Calculated properties

We ran SevenNet-0 (machine-learned potential) on Ca4Mg4Si3Ge (I4mm) and found that its formation energy is -0.47 eV per atom.
When orthorhombic Cs2CuMnI5Cl (Fmm2, no. 42) is calculated with r²SCAN+rVV10 (remark: doubtful), the formation energy is -1.33 eV per atom.
When a thin (101)-oriented layer of Ca5Ag4Zn (~7 Å thick ({510} of the parent cubic lattice)) is calculated with PBEsol, the calculated band gap is 0.00 eV.
When a (11-20) slab of rhombohedral ScMoO2 (R-3m, no. 166) (7.6-Å-thick slab) is calculated with r²SCAN, the surface energy is 0.53 J/m².
We ran B1WC on monoclinic CsKAs2F8 (C2, no. 5) and found that its onset of strong absorption (10 per μm) is 6.432 eV, its reflectance at 589 nm is 4.023 %, its refractive index at 589 nm is 1.502, its extinction coefficient at 589 nm is 0.000, its refractive index at 193 nm is 1.855 and its extinction coefficient at 193 nm is 0.141.
We ran r²SCAN on tetragonal Mg2In9Bi (P4/mmm, no. 123) (remark: doubtful: the k-mesh, or the interpolation on it, may be too coarse) and found that its lattice constant a is 4.740 Å and its lattice constant c is 13.73 Å.
We ran PBEsol on neutral interstitial krypton in orthorhombic K7TaAs4 (Pmn2_1, no. 31) (24-atom supercell, elemental reference states) and found that its formation energy is 1.19 eV.
We ran HSE06 on a substitutional antimony impurity at the bismuth site in orthorhombic LaSc2BiO6 (Pmm2, no. 25) (sublattice concentration 1/4) and found that its substitution energy is -0.32 eV.
When trigonal Ga4NP2As (P3m1, no. 156) is calculated with PBEsol, the density of states within about 0.2 eV of the Fermi level is 0.068 states/eV per atom.
When a substitutional strontium impurity at the bismuth site (site 2 of 2) in rhombohedral BaBiO3 (sublattice concentration 1/8) is calculated with LDA (remark: doubtful: it includes the strain energy of another functional's geometry), the substitution energy is -3.21 eV.
When a substitutional zinc impurity at the nickel site in hexagonal CaYNi2As2 (P6_3/mmc, no. 194) (sublattice concentration 1/12) is calculated with r²SCAN, the density of states within about 0.4 eV of the Fermi level is 0.449 states/eV per atom.
We ran PBEsol on a thin (100)-oriented layer of IrNi3B2 (around 11 Å thick, {111} surface in the parent cubic setting, substitutional Rh on the outermost Ir sites) and found that its work function is 4.99 eV.
We ran HSE06 on a nanosheet of monoclinic TiMnS4 (P2/m, no. 10) (thickness of 2 layers) and found that its largest spin moment on one atom is 3.347 μB.
When a thin (010)-oriented layer of Nb3MoRu2 (around 13 Å thick, {110} surface in the parent cubic setting, substitutional Rh on the outermost Ru sites) is calculated with HISS, the density of states within about 0.2 eV of the Fermi level is 0.387 states/eV per atom.
We ran SCAN+rVV10 on Na2Li2SrP2 (R-3m) (remark: doubtful: it includes the strain energy of another functional's geometry) and found that its formation energy is -0.83 eV per atom.
When a neutral antimony vacancy in tetragonal Ga3As2Sb (P-4m2, no. 115) (24-atom supercell, elemental reference states) is calculated with SOGGA, the formation energy is 2.40 eV.